DFT results

- zircon-type ScVO4 (I41/amd), Se substituting for V, 1 in 6: WC (remark: doubtful: the k-mesh, or the interpolation on it, may be too coarse) net spin magnetisation per cell 0.111 μB, maximum atom-resolved spin moment 0.016 μB
- tetragonal PbTiO3 (P4mm, tetragonal), substitutional Sc on the Pb site, site fraction 1/8: r2SCAN+rVV10 net spin magnetisation per cell 1 μB, maximum atom-resolved spin moment 0.149 μB
- w-BN (P6_3mc, hexagonal), substitutional Cl on the N site, dopant: Cl, 2.78%: GGA-PBEsol (remark: doubtful: the cell's symmetry or starting geometry may have kept it from a lower structure) net spin magnetisation per cell 0.121 μB, maximum atom-resolved spin moment 0.012 μB
- HPbSeBr (C2/m), neutral H interstitial, 24-atom cell: rVV10 net spin magnetisation per cell 1 μB, maximum atom-resolved spin moment 0.296 μB
- ordered Ga0.25Al0.75As0.5P0.5 (Pm, monoclinic), neutral As monovacancy (next to 4 Al), simulation box of 32 atoms: LAK net spin magnetisation per cell 1 μB, maximum atom-resolved spin moment 0.068 μB
- NaSrAs (F-43m, cubic), neutral Li at an interstitial site, simulation box of 24 atoms: GGA-PBEsol (remark: doubtful) net spin magnetisation per cell 0.333 μB, maximum atom-resolved spin moment 0.034 μB
- ordered In0.6Al0.4N (R-3m, rhombohedral), neutral In monovacancy (site 1 of 2), simulation box of 40 atoms: PBEsol+SOC net spin magnetisation per cell 1.017 μB, maximum atom-resolved spin moment 0.079 μB, largest magnitude of the atomic orbital moment μ_L 0.001 μB
- AgCu4F8 (C2/m, monoclinic), neutral F monovacancy (site 1 of 3), simulation box of 26 atoms: GGA-PBEsol net spin magnetisation per cell 4.999 μB, maximum atom-resolved spin moment 0.650 μB
- orthorhombic CaTiO3 (Pnma), Ta substituting for Ti, 12.5% Ta: AM05 (remark: doubtful) net spin magnetisation per cell 0.128 μB, maximum atom-resolved spin moment 0.019 μB
- Cs2Al2As2O9 (P-1, triclinic), substitutional Si on the As site, site fraction 1/4: LMBJ net spin magnetisation per cell 1 μB, maximum atom-resolved spin moment 0.772 μB
- MgCu2O4 (Imma), neutral Cu vacancy (6-fold site), 28-atom cell: HSE06 hybrid DFT (remark: doubtful) net spin magnetisation per cell 7 μB, maximum atom-resolved spin moment 0.942 μB
- Mg2TeCl2 (R-3m, rhombohedral), substitutional Sb on the Te site, dopant: Sb, 14.3%: mBEEF (remark: doubtful: the moment doesn't fit the electron count, so bands are partly filled on this k-mesh) net spin magnetisation per cell 0.554 μB, maximum atom-resolved spin moment 0.102 μB